{"compound": "free-standing (100) slab of polar orthorhombic (Pca21) Hf0.5Zr0.5O2 with 6 cation layers", "system": "polar axis c, Hf and Zr in alternate planes, with 2 NH3 taken up on each face per 26 Å² cell", "method": "r²SCAN+rVV10", "remark": "not checked against measurements", "mean distance from NH2 to its 2 neighboring cations at the surface with negative polarization charge [Å]": 2.26, "average Bader charge q_B of NH2 bridging 2 cations on the negatively polarised face [e]": -0.60, "⟨d(M–NH3)⟩ for NH3 bound to 1 cation on the P− face [Å]": 2.51, "avg. Bader partial charge of NH3 (bound to 1 cation, negative polar surface) [e]": 0.04, "avg. O bond length (O CN = 2, negative polar face) [Å]": 2.01, "average Bader charge of 2-fold cation-coordinated oxygen at the negatively polarized surface [e]": -1.27}
{"compound": "monoclinic hafnium oxide", "system": "nearest-neighbor Sr_Hf–H_i pair, net spin 1 μB at charge 0 and 0 μB at charge -1", "method": "HSE06", "remark": "one charge is never the lowest (negative U); from an extrapolated curve; such barriers missed their lab check, and real ones can be far lower", "E_b (Marcus), electron capture, q = 0 [eV]": 1.92}
{"compound": "zincblende Si0.5Ge0.5", "space_group": "F-43m", "system": "migration of the He interstitial, an ordered alloy, path: the lowest for long-range travel, charge 0", "method": "HSE06", "remark": "not checked against measurements", "diffusion energy barrier [eV]": 0.70}
{"compound": "the first intermediate in the aqueous cleavage of the Si-Si bond of SiH-Si across the dimer of a nine-atom cage cut from Si(100) and capped with H (a cluster model of silicon) by OH⁻", "system": "3 further explicit waters, etchant at 1 mol/L, associative path; at this point: adduct", "method": "B3LYP-D4/C-PCM", "Si(central)–Si(leaving) bond length [Å]": 2.380, "d(Si–O) of the new bond [Å]": 1.853, "angle of the new bond relative to the bond to the leaving group [°]": 93}
{"compound": "dissociation of adsorbed SiF4 into adsorbed SiF3 and F on Ir(111)", "method": "harmonic transition-state theory on optB88-vdW//rev-vdW-DF2", "remark": "the same calculation in rev-vdW-DF2 missed its lab check on barriers", "log10 k_f(200 °C) in s⁻¹": 1.3, "log10 k_f(300 °C) in s⁻¹": 3.1, "log10 k_f(400 °C) in s⁻¹": 4.4, "300 °C reverse rate constant per site at unit coverages, log10(k/s⁻¹)": 7.9, "log10 of the reaction probability per gas-surface collision at 300 °C": -9.3}
{"compound": "MoS2/WS2/MoS2 trilayer with AbA BcB CaC stacking (bottom to top)", "system": "sites lettered from the bottom, anions in capitals, strained to a common lattice", "method": "rev-vdW-DF2", "remark": "not checked against measurements", "perpendicular separation of neighbouring atomic planes across the gap between layers 1 and 2 from the bottom [Å]": 3.039, "perpendicular separation of neighbouring atomic planes across the gap between layers 2 and 3 from the bottom [Å]": 3.033}
{"compound": "Li2AuGa", "space_group": "F-43m", "method": "RPBE + Boltzmann transport", "remark": "the same calculation in r2SCAN missed its lab check", "electron mean free path λ at 295 K, from the ρλ product and the phonon-limited resistivity [nm]": 8.82, "current-weighted mean electron scattering length λ_mfp at 295 K [nm]": 9.09}
{"compound": "amorphous Ga2O3 (a-Ga2O3)", "system": "Ga atom (neighbours O at 1.90, 1.92, 1.95 and 2.02 Å; nearest metal Ga at 2.69 Å; 1.82 Å from the defect) with the most spin in its sphere at an O vacancy holding one H (charge 0; as H on metal; the missing O was bonded to 3 Ga; nearest metals Ga at 1.8 Å, Ga at 2.0 Å, Ga at 2.1 Å, Ga at 3.2 Å and Ga at 3.4 Å)", "method": "LAK on r²SCAN geometries", "remark": "not checked against measurements; a learned potential made the glass; the isotropic part lacks core polarization; this form is never the stable one in HSE06", "isotropic ⁶⁹Ga hyperfine interaction A_iso [MHz]": 2084, "principal hyperfine parameter A_ii(⁶⁹Ga), smallest by absolute value [MHz]": 2014, "intermediate-magnitude principal component of the gallium-69 hyperfine interaction [MHz]": 2017, "largest-magnitude principal value of the ⁶⁹Ga hyperfine tensor [MHz]": 2222}
{"compound": "amorphous Si3N4 with 4.3 NH2 and 4.3 NH per nm²", "system": "reaction N-H* + Hf(NMe2)4 → N-Hf(NMe2)3* + HNMe2 (Hf(NMe2)4 = tetrakis(dimethylamido)hafnium) at a full inhibitor layer of hexafluoroacetylacetone (enol) (bound by Hhfac + NH2* → C5HO2F6* + NH3; 1.7 per nm²), less one molecule per cell,, 1.16 nm² cell", "method": "r²SCAN+rVV10", "remark": "one patch of a glass that a learned potential made; the slab has a lower form", "Bader charge on the reacting H atom in the transition state [e]": 0.48, "Bader charge on the reacting Hf atom in the transition state [e]": 2.44}
{"compound": "clean Si(001)-2×1", "system": "band of the bend of SiH bonded to two Si and Sn (the lower in wavenumber of 2 such; one mode per cell) at the reacting site after the step SiH4(g) → SiH3* + H* (at the two atoms of one dimer (bare Si and bare Sn)), 2.4 nm² cell", "method": "rev-vdW-DF2", "remark": "not checked against measurements; the product may have lower forms", "infrared band strength per cell for out-of-plane polarisation [km/mol]": 0.5}
{"compound": "gaseous CuH(acac)", "system": "acac: acetylacetonate", "method": "ωB97M-V//ωB97X-D3(BJ)", "multiplicity of the most stable spin state": 2}
{"compound": "gaseous Te(SH)2⁻", "system": "doublet, anion of: bis(sulfanyl)tellurium", "method": "ωB97X-D3(BJ)", "centre-to-ligand Te–S distance [Å]": 2.585, "θ(S–Te–S) [°]": 150}
{"compound": "clean tungsten (110) surface", "system": "reaction Mo(MeCp)(CO)2(NO) → O* + C8H7MoNO2* (Mo(MeCp)(CO)2(NO) = dicarbonyl(methylcyclopentadienyl)(nitrosyl)molybdenum) at a full inhibitor layer of bis(dimethylamino)dimethylsilane (bound by SiMe2(NMe2)2 → SiC4H12N* + C2H6N*; 1.3 per nm²), 1.48 nm² cell, gas at 10 Pa", "method": "transition-state theory on r²SCAN+rVV10", "remark": "not checked against measurements; an unconfirmed saddle; the inhibitors move aside, over an unknown barrier; with estimated vibrations", "log10 of the reaction probability at 250 °C": -2.1}
{"compound": "Pt(CH3C(O)CHC(CH2)O)(acac) adsorbed on Si-terminated PtSi(011) (axes b < a < c)", "system": "acac: acetylacetonate", "method": "rev-vdW-DF2", "longest C–O bond in the adsorbed species [Å]": 1.35}
{"compound": "aqueous cleavage of the Hf-N bond of Hf(NH2)3-NHHf(NH2)3 (a cluster model of a nitrogen-rich nitride of Hf) by H2O2 (keeping its O-O bond)", "system": "3 further explicit waters, etchant at 1 mol/L, a path on which the metal first binds the new group", "method": "ωB97M-V/SMD//B3LYP-D4", "remark": "this method missed its lab check; rough, as its top isn't a saddle; the metal has fewer neighbors than in many solids, so may react far more easily than its film; the metal may hold too few waters; ωB97M-V's barriers on metals are below measured ones; forms with a further bridge, which can be much lower, were left out", "contribution of the gas-phase electronic energy to Δ‡G at T = 25 °C [kJ/mol]": 71.4, "implicit solvation contribution to the free energy barrier at 25 °C [kJ/mol]": -22.0, "vibrational zero-point term in the activation Gibbs energy at T = 25 °C [kJ/mol]": 1.6, "thermal enthalpy component of the free energy barrier at 25 °C [kJ/mol]": -0.4, "entropic contribution (−TΔS‡) to the Gibbs free energy of activation at 25 °C [kJ/mol]": -0.8}
{"compound": "Zr(NEtMe)4 adsorbed on TiN(111), with a full layer of NH in the places of the next N", "system": "coverage 0.68 per nm², intact", "method": "r²SCAN+rVV10", "remark": "an idealized termination", "shortest nonbonded H···H distance between adsorbate and surface [Å]": 2.04, "largest change in d(Zr–N) from the free to the adsorbed molecule [Å]": -0.015, "largest change in d(C–H) from the free to the adsorbed molecule [Å]": 0.011}
{"compound": "clean ruthenium (0001) surface", "system": "bis(ethylcyclopentadienyl)ruthenium adsorbed on a full inhibitor layer of bis(dimethylamino)dimethylsilane (bound by SiMe2(NMe2)2 → SiC6H17N2* + ½ H2; 1.9 per nm²), 1.57 nm² cell", "method": "optB88-vdW//r²SCAN+rVV10", "remark": "not checked against measurements", "E_ads of the molecule (negative = bound) [eV]": -0.90}
{"compound": "gas-phase reaction TiH4 + NH3 → TiH3(NH2) + H2", "method": "transition-state theory on ωB97M-V//PBE0-D3(BJ)", "remark": "not checked against measurements; the reactants first form a complex; the barrier from the reactants' complex may be much higher", "log10(k′/s⁻¹), with k′ the pseudo-first-order rate constant at 100 Pa co-reactant and 200 °C": 6.4, "log10(k′/s⁻¹), with k′ the pseudo-first-order rate constant at 100 Pa co-reactant and 300 °C": 6.0, "log10(k′/s⁻¹), with k′ the pseudo-first-order rate constant at 100 Pa co-reactant and 400 °C": 5.7}
{"compound": "substitutional Ga at a site 2.1 Å below the Mo(110) surface", "method": "RPBE on rescaled rev-vdW-DF2 geometries", "remark": "the same calculation in rev-vdW-DF2 missed its lab check on pure metals", "E_form(Ga_Mo) with respect to GaH3(g) − 3/2 H2(g) and solid Mo [eV]": -1.05, "E_segr from a like site at 4.4 Å depth to this site (negative if exothermic) [eV]": 0.17}
{"compound": "isolated system of one neutral beryllium atom and one neutral magnesium atom", "system": "lowest electronic state found, positive if the Mg end is positive", "method": "scalar-relativistic r²SCAN", "μ(R = 0.25 Å) [D]": -2.38, "μ(R = 0.3 Å) [D]": -1.22, "μ(R = 0.35 Å) [D]": -1.29, "μ(R = 0.4 Å) [D]": -1.13, "μ(R = 0.45 Å) [D]": -0.92, "μ(R = 0.5 Å) [D]": -0.71}
{"compound": "a 5-layer stack of WS2 in AbA BcB CaC BcB AbA stacking", "system": "sites lettered from the bottom, anions in capitals", "method": "r²SCAN+rVV10", "lattice constant (fixed at the monolayer value) [Å]": 3.173, "change in electrostatic potential from the bottom vacuum to the top vacuum [mV]": 0.0, "P_2D (out of plane, positive upward) [pC/m]": 0.000}
{"compound": "the aqueous cleavage of the Si-N bond of SiF3-N(SiH3)2 (a cluster model of silicon nitride) by water (helped by H3PO4)", "system": "3 further explicit waters, etchant at 1 mol/L, associative path", "method": "PBE0-D3(BJ)/SMD//B3LYP-D4", "remark": "this method missed its lab check", "relative Gibbs energy of the pre-reactive complex (25 °C, separated reactants as zero) [kJ/mol]": 25.6, "Gibbs free energy of the first transition state (Si-O bond formation) relative to the separated reactants at 25 °C [kJ/mol]": 40.4, "free-energy difference at 25 °C (first intermediate, an adduct, minus separated reactants) [kJ/mol]": 16.5, "free energy of intermediate 2 (an adduct) with respect to the isolated reactants at 25 °C [kJ/mol]": 29.6, "ΔG(TS3, H transfer) vs. separated reactants at 25 °C [kJ/mol]": 34.8, "free energy of adduct intermediate IM3 with respect to the isolated reactants at 25 °C [kJ/mol]": 10.1}
{"compound": "RuAl (ruthenium aluminide)", "space_group": "Pm-3m", "system": "Fe_Ru defect", "method": "PBEsol", "remark": "not checked against measurements", "formation energy above that of the most favorable Fe site, at the Ru-rich extreme where the formation energy of a native defect falls to zero [eV]": 1.43, "formation energy above that of the most favorable Fe site, at the Al-rich extreme where the formation energy of a native defect falls to zero [eV]": 0.00, "E_f − E_f,min for Fe sites at mid-range chemical potentials [eV]": 0.30}
{"compound": "vanadium on Hf's site beside a vacancy of S in free-standing monolayer 1T-HfS2", "method": "HSE06", "ground-state charge for electron chemical potential at midgap [e]": 1, "stable charge state, max. [e]": 2, "smallest stable q (signed) [e]": 0.00}
{"compound": "gaseous TiF4(C2H4)", "system": "name: (ethylene)tetrafluorotitanium", "method": "binary-encounter-Bethe (BEB) theory on Hartree-Fock orbitals with an ωB97M-V threshold", "remark": "not checked against measurements; Hartree-Fock's electronic state may differ from DFT's", "σ_ion (total, electron impact, 12 eV) [Å²]": 0.0834, "σ_ion (total, electron impact, 15 eV) [Å²]": 0.422, "σ_ion (total, electron impact, 20 eV) [Å²]": 1.60, "σ_ion (total, electron impact, 30 eV) [Å²]": 5.07, "σ_ion (total, electron impact, 50 eV) [Å²]": 8.70, "σ_ion (total, electron impact, 70 eV) [Å²]": 10.1}
{"compound": "dissociative attachment of a free electron to BOF2 (gas phase, products BOF⁻ and F)", "method": "PBE0-D3(BJ)//ωB97X-D3(BJ)", "remark": "not checked against measurements", "thermochemical threshold E_th(0 K) [eV]": 3.19}
{"compound": "bare C54-phase TiSi2(001)", "system": "surface Ti atom (bonded to 8 Si, and to Cl of the adsorbate; level with the adsorbate-free surface's top heavy atom; one of 2 alike) beside reacted TaCl5 (split into Cl4Ta (on Si and Ti) and Cl (on Ti)), coverage 0.64 per nm²", "method": "PBEsol ΔSCF on r²SCAN+rVV10 geometries", "remark": "its lab check passed, but had no case like this; the thin slab distorts; the surface is metastable, as it has a lower form; its calibration, in a metal, may not carry over; other products may be lower", "Ti 2p3/2 binding energy (referenced to the Fermi level, calibrated to one measured line) [eV]": 453.91}
{"compound": "brookite cell of 8 TiO2 units with silicon on 1 of its titanium sites", "system": "stress-free", "method": "LDA", "remark": "the same calculation in r2SCAN+rVV10 missed its lab check; these methods wrongly put other TiO2 phases below rutile; the brookite cell's phonons weren't tested", "relative energy (rutile = 0) [meV per formula unit]": -34.4}
{"compound": "MoSi2 (molybdenum disilicide)", "space_group": "I4/mmm", "system": "Ta_Si defect, rich limits set by the pure elements or spontaneous vacancies, ignoring other compounds", "method": "r²SCAN", "remark": "not checked against measurements; may not be converged with the cell's size", "E_sol(Ta), Mo-rich, μ_Ta = E_bulk(Ta) [eV]": 1.62, "E_sol(Ta), Si-rich, μ_Ta = E_bulk(Ta) [eV]": 2.32}
{"compound": "CH3NC/ScSi(010) (Sc/Si-terminated, axis convention c < a < b)", "method": "rev-vdW-DF2", "q_ads (Bader) [e]": -2.01, "change in work function due to adsorption of one adsorbate per 1.16 nm² [eV]": 0.11, "maximum harmonic vibrational wavenumber of the adsorbate [cm⁻¹]": 2984}
{"compound": "organosilicate glass (SiCOH) with two methyl groups to three Si (modelled as Si27C18O45H54)", "system": "one Ar atom, at one cell's lowest site, centred 2.71 Å from the nearest atom of the undisturbed glass, closest contact Ar to H 2.83 Å, at rest", "method": "r²SCAN+rVV10", "remark": "the glass is a bond-switching model", "largest harmonic wavenumber of the guest species with the host immobilized [cm⁻¹]": 80, "guest harm. vib. freq. (2nd highest, glass fixed) [cm⁻¹]": 70, "harmonic wavenumber ν̃ of the 3rd highest guest mode in a rigid glass matrix [cm⁻¹]": 40}
{"compound": "an interstitial O2 molecule in amorphous In-Ga oxide (In:Ga = 1:2)", "system": "at a site beside a void where it rests at charge 0 as a triplet O2 molecule, with O bonded to no metal, and O bonded to no metal, Fermi level at the conduction band minimum, against O2 gas", "method": "HSE06", "remark": "a learned potential made the glass; not checked against measurements, and a related check on crystals missed; without dispersion; one site in one model", "E_form, charge state 0 [eV]": 1.30}